Computed values

Compound; Symmetry; System; Method; Remark; Density of electronic states g(E) within roughly 0.2 eV on either side of the Fermi level [states/eV per atom]
NaBi; P4/mmm; (110) surface, 12.0 Å film; PBEsol; doubtful; 0.606